Calculated properties

Q: What does r2SCAN give for the 24 In atoms in amorphous InGaZnO4 of low density (4.75 g/cm³) (defect-free, quenched sample 1) (remark: not checked against measurements; a learned potential made the glass)?
A: The standard deviation over atoms of the initial-state In 1s shift is 0.27 eV, the lowest initial-state In 1s binding-energy shift (relative to their mean) is -0.42 eV and the highest initial-state In 1s binding-energy shift (relative to their mean) is 0.53 eV.

Task: estimate the r2SCAN result for NaPd3O4 (Pm-3n) (r2SCAN structure).
Answer: mean Fermi velocity 3.64 ×10⁵ m/s

Q: What does r2SCAN on HSE06 geometries give for Si on Hf's site in HfO2 (Pca21) (charge +1, spin 1/2, about C1 symmetry, nucleus: Hf with 7 O at 2.04 to 2.32 Å, 3.54 Å from the atom with the most spin) (remark: the electron may be partly the host's own; the isotropic part lacks core polarization)?
A: The isotropic ¹⁷⁷Hf hyperfine coupling a is -6.16 MHz and the axial ¹⁷⁷Hf hyperfine coupling b (A∥ = a + 2b) is 0.14 MHz.

Task: estimate the optB88-vdW//rev-vdW-DF2 result for SiH2Br* → SiHBr* + H* on C49 TiSi2(021) (Si-terminated, a < c < b setting) (remark: the same calculation in rev-vdW-DF2 missed its lab check; the barrier may be too low, as DFT didn't follow the whole path).
Answer: activation barrier from the adsorbed reactant 0.53 eV

Task: estimate the HSE06-D3(BJ) result for the band of the symmetric N-H stretch of weakly hydrogen-bonded NH2 bonded to Si (one mode per cell) at the reacting site after the step N-H* + SiMe3Cl → N-SiMe2Cl* + CH4 on β-Si3N4(0001) with 6.0 NH2 and 6.0 NH per nm² (1.5 nm² cell) (remark: not checked against measurements; the product may have lower forms).
Answer: infrared intensity (per cell, field normal to the surface) 5.3 km/mol

Task: estimate the transition-state theory on r2SCAN+rVV10 result for one CH4 molecule in amorphous SiOCN with 11% H (modelled as Si40O40N18C10H14) (at one cell's bottleneck, in a ring of 9 Si, 2 C, 4 N and 3 O atoms, centred 1.66 Å from the nearest atom of the undisturbed glass, closest contact H to H 1.79 Å) (remark: not checked against measurements; the glass is a bond-switching model; uncertain by an order of magnitude or more; a real film may be far more permeable).
Answer: log10 of the permeability in mol/(m s Pa) (that cell's, dilute gas, 200 °C) -32.6 and log10 of the permeability in mol/(m s Pa) (that cell's, dilute gas, 400 °C) -27.4

Task: estimate the HSE06//r2SCAN+rVV10 result for initially bare monoclinic ZrO2(-111), after adsorbing 0.8 HF per nm² (1.33 nm² cell).
Answer: shift of the vacuum level from the unmodified surface (against the potential deep in the slab) -0.09 eV

Q: What does HSEsol give for Y-site Ni (NiY) in C-type Y2O3 (in its lowest form at each charge) (remark: not checked against measurements)?
A: The relaxation volume (charge +1, Fermi level at the valence band top) is -19.2 Å³, the relaxation volume (charge +1, Fermi level at the conduction band bottom) is -14.9 Å³, the slope of the formation energy with tensile biaxial strain in the (001) plane (charge +1, Fermi level at the valence band top) is 187 meV/%, the slope of the formation energy with tensile strain under uniaxial stress along [110] (charge +1, Fermi level at the valence band top, minimum over orientations) is 61 meV/% and the slope of the formation energy with tensile strain under uniaxial stress along [110] (charge +1, Fermi level at the valence band top, maximum over orientations) is 89 meV/%.

Q: What does r2SCAN+rVV10 give for SiMe3(NMe2) adsorbed on Si(100)-(2×1), with one H on each dimer atom (coverage 0.85 per nm², intact) (remark: not checked against measurements)?
A: The adsorption energy (negative if bound) is -0.45 eV.

Q: What does TASK on r2SCAN geometries give for Ga-site-doped InGaZnO4 (R3m, Ta/(Ta + Ga) = 6.25 at.%, N_Ta = 7.7×10²⁰ cm⁻³) (crystal with Ga and Zn in separate layers, periodic array of neutral dopants, at the undoped r2SCAN lattice, no spin-orbit coupling) (remark: not checked against measurements)?
A: The mean energy of the second-lowest Ta d level in the conduction band (above the valence band edge) is 4.30 eV, the bottom of the second-lowest Ta d level in the conduction band (above the valence band edge) is 4.27 eV, the top of the second-lowest Ta d level in the conduction band (above the valence band edge) is 4.35 eV, the filling of the second-lowest Ta d level in the conduction band is 0.0 % and the share on Ta of the second-lowest Ta d level in the conduction band is 68 %.

Task: estimate the rev-vdW-DF2 result for the decomposition of the BCl adsorbate to B and Cl adatoms on iridium (111) (remark: this method missed its lab check).
Answer: activation barrier from the adsorbed reactant 1.27 eV

Task: estimate the HSE06 result for the complex formed by O-site N and In-site Ge (NO–GeIn) in bixbyite In2O3 (Ia-3, no. 206) (charge +1, spin 1/2, on the In site with 6 O at a mean 2.18 Å, about C1 symmetry, nucleus: In with 5 O at 2.14 to 2.22 Å and 1 N at 2.21 Å, 2.21 Å from the atom with the most spin) (remark: this charge is never the stable one).
Answer: quadrupole coupling eQVzz/h of ¹¹⁵In 132 MHz, field-gradient asymmetry η 0.75, net spin on the atom (in its Voronoi cell) -0.006 electrons, net s spin on the atom (in its PAW sphere) -0.006 electrons, net p spin on the atom (in its PAW sphere) -0.005 electrons and net d spin on the atom (in its PAW sphere) 0.001 electrons

Q: What does PBEsol ΔSCF on r2SCAN geometries give for a Ti atom (bonded to 5 N at 2.08 to 2.15 Å and 1 O at 2.14 Å; bonded to the added O; 2.1 Å into the electrode from the electrode's outer plane against the amorphous SiO2) at O on N's site (4.2 Å into the electrode from the electrode's outer plane against the amorphous HfO2) in a stack of pair of (001) TiN electrodes separated by amorphous HfO2 and amorphous SiO2 (stack enriched in O by 1.7 atoms/nm²) (remark: atoms' shifts narrowly missed their lab check; one small model of the interface)?
A: The core-level Ti 2p binding-energy shift (relative to the same atom without the defect) is -0.02 eV, the initial-state part of the Ti 2p shift (relative to the same atom without the defect) is 0.06 eV and the final-state (screening) part of the Ti 2p shift (relative to the same atom without the defect) is -0.08 eV.

Q: What does RPBE on r2SCAN+rVV10 geometries give for a lone W atom on free-standing graphene with a six-atom hole made by deleting a single ring (remark: the same calculation in r2SCAN+rVV10 missed its lab check)?
A: The binding energy (at its deepest site, against the free atom, positive if bound) is 9.15 eV and the energy relative to an adatom on the pristine sheet (at its deepest site) is -9.10 eV.

Task: estimate the B3LYP-D4/C-PCM result for the first transition state in the aqueous cleavage of the Si-Si bond of Si(OH)3-SiH3 (a cluster model of silicon) by F⁻ (1 further explicit water, etchant at 1 mol/L, associative path; at this point: Si-F forms).
Answer: Si-Si distance (bond to the leaving group) 2.328 Å, magnitude of the imaginary frequency 128 cm-1, Si-F distance (forming bond) 2.246 Å and angle between the forming bond and the bond to the leaving group 75 degrees

Task: estimate the r2SCAN result for P at the (21-31) twin GB in Ru (hcp) (interstitial, 1.07 solute atoms per nm²).
Answer: shortest P-Ru distance 2.20 Å, Bader charge of the P solute -0.15 e and expansion normal to the boundary, relative to the clean one 0.09 Å